Computed values

Calculations on the band of the umbrella of CH3 bonded to Si (one mode per cell) at the reacting site after the step N-H* + SiMe2(NMe2)2 → N-SiMe(NMe2)2* + CH4 on β-Si3N4(0001) with 6.0 NH2 and 6.0 NH per nm² (1.5 nm² cell) with r2SCAN+rVV10 (remark: not checked against measurements; the product may have lower forms) yield a surface-normal component of the infrared intensity per cell of 5.3 km/mol.
Calculations on TiI4/Si(100)-(2×1)-H (one H bonded to each dimer atom) (coverage 0.85 per nm², intact) with ωB97M-V//r2SCAN+rVV10 (remark: not checked against measurements) yield an adsorption energy (negative if bound) of -0.60 eV.